When ZnTe (zinc telluride) [P6<sub>4</sub>22] (pressure: 6 GPa) is calculated with r2SCAN, the hole mass (harmonic mean over directions) is 0.316 m_e. Experiment gives ZnTe (phase not stated) at ambient pressure a hole mass of 0.6 m_e (directional geometric average mass).

When InBiSi<sub>2</sub>O<sub>7</sub> [C2] is calculated with r2SCAN (remark: doubtful), the hole mass (harmonic mean over directions) is 1.302 m_e.

We ran revTPSS on Ga<sub>2</sub>BN<sub>3</sub> [Imm2] (pressure: 2.5 GPa) and found that its hole mass (harmonic mean over directions) is 0.460 m_e.

When S (sulphur) [P2<sub>1</sub>/c] (pressure: 8 GPa) is calculated with vdW-DF, the hole mass (harmonic mean over directions) is 0.998 m_e.

When BaCa<sub>5</sub>ZrO<sub>8</sub> [Immm] is calculated with r2SCAN (remark: doubtful), the hole mass (harmonic mean over directions) is 1.028 m_e.

We ran BEEF-vdW on Ti<sub>3</sub>Ni<sub>3</sub>PtSb<sub>4</sub> [Cm] and found that its hole mass (harmonic mean over directions) is 0.779 m_e.

When Al<sub>6</sub>Ge<sub>5</sub> [R-3c] is calculated with r2SCAN+D3(BJ), the hole mass (harmonic mean over directions) is 0.312 m_e.

We ran r2SCAN on CuAlTe<sub>2</sub> (copper aluminum telluride) [I-42d] (under biaxial strain of +3% in the (001) plane, other dimensions fixed) and found that its hole mass (harmonic mean over directions) is 0.305 m_e, its energy relative to the unstrained cell is 17.23 meV/atom and its mean in-plane stress, positive in tension is 3.198 GPa.

We ran r2SCAN+D3(BJ) on Ag<sub>4</sub>TeF<sub>2</sub> [I4/mmm] and found that its hole mass (harmonic mean over directions) is 0.891 m_e.

When beta-digallium triselenide (-2% uniaxial strain parallel to [001]) is calculated with r2SCAN, the hole mass (harmonic mean over directions) is 0.396 m_e, the energy relative to the unstrained cell is 2.451 meV/atom and the uniaxial stress, positive in tension is -1.496 GPa.

When C<sub>6</sub>H<sub>8</sub>I<sub>4</sub>Hg<sub>2</sub>N<sub>2</sub> [P-1] is calculated with LDA (remark: doubtful), the hole mass (harmonic mean over directions) is 1.386 m_e.

When Li<sub>2</sub>CdSiS<sub>3</sub>Te [Cm] is calculated with PBEsol, the hole mass (harmonic mean over directions) is 0.915 m_e.

We ran r2SCAN on ordered Ga<sub>0.8</sub>Al<sub>0.2</sub>As [I-4] (under biaxial strain of +1.5% in the (001) plane, other dimensions fixed) and found that its hole mass (harmonic mean over directions) is 0.141 m_e, its energy relative to the unstrained cell is 4.964 meV/atom and its mean in-plane stress, positive in tension is 2.373 GPa.

We ran r2SCAN on Mg<sub>2</sub>Be<sub>3</sub>SSe<sub>4</sub> [R3m] and found that its hole mass (harmonic mean over directions) is 0.663 m_e.

We ran r2SCAN+rVV10+SOC on CTe<sub>14</sub> [R-3m] and found that its hole mass (harmonic mean over directions) is 0.475 m_e.

We ran PBEsol+D3(BJ) on C3H6N10O3 [P1] and found that its hole mass (harmonic mean over directions) is 1.877 m_e.